Computed values

Q: What does r2SCAN give for pyrite-type RuS₂ (space group Pa3̄)?
A: The Fröhlich α (electrons) is 0.124, the electron polaron binding energy is 6.1 meV, the polaron mass for electrons is 0.38 m_e, the hole polaron coupling constant (Froehlich alpha) is 0.258, the binding energy of the hole polaron is 13 meV and the h⁺ polaron eff. mass is 1.6 m_e.

Task: estimate the r2SCAN+rVV10 and r2SCAN result for Rb3TlCl6 (space group P21/c).
Answer: Fröhlich α (electrons) 5.55, hole polaron coupling constant (Froehlich alpha) 10.0 and mean polar LO phonon energy 18 meV

Task: estimate the r2SCAN result for Bi₂ZnB₂O₇ (space group Pba2).
Answer: Fröhlich α (electrons) 2.23, electron polaron binding energy 115 meV, polaron mass for electrons 0.75 m_e, hole polaron coupling constant (Froehlich alpha) 7.51 and mean polar LO phonon energy 50 meV

Task: estimate the r2SCAN result for La2O2(O2) (space group Amm2).
Answer: Fröhlich α (electrons) 2.61, electron polaron binding energy 155 meV, polaron mass for electrons 1.4 m_e, hole polaron coupling constant (Froehlich alpha) 3.47, binding energy of the hole polaron 209 meV and h⁺ polaron eff. mass 3.2 m_e

Q: What does r2SCAN+rVV10 and r2SCAN give for orthorhombic SiAs₂?
A: The Fröhlich α (electrons) is 0.070, the electron polaron binding energy is 2.6 meV, the hole polaron coupling constant (Froehlich alpha) is 0.070, the binding energy of the hole polaron is 2.7 meV, the h⁺ polaron eff. mass is 0.44 m_e and the mean polar LO phonon energy is 38 meV.

Task: estimate the r2SCAN result for Na₂HPO₄·H₂O (space group P1̄).
Answer: Fröhlich α (electrons) 3.06, electron polaron binding energy 190 meV, polaron mass for electrons 0.96 m_e, hole polaron coupling constant (Froehlich alpha) 18.4 and mean polar LO phonon energy 60 meV

Q: What does r2SCAN give for Tm₂O₃ (space group Ia3̄)?
A: The Fröhlich α (electrons) is 1.78, the electron polaron binding energy is 131 meV, the polaron mass for electrons is 0.66 m_e and the mean polar LO phonon energy is 71 meV.

Q: What does r2SCAN give for K₂ZnCr₄O₁₄·2H₂O (space group P1̄)?
A: The Fröhlich α (electrons) is 10.1 and the mean polar LO phonon energy is 38 meV.